Q: What does PBEsol give for MoO₈SrV₂ in C2/m (remark: doubtful: it relaxed to a cell whose proportions differ from the given one's by over 8%)?
A: The lowest optical phonon at the zone centre (negative if imaginary) is -55.80 cm⁻¹.

Task: estimate the PBEsol result for MgZnO2 in C2/m.
Answer: static permittivity 16.2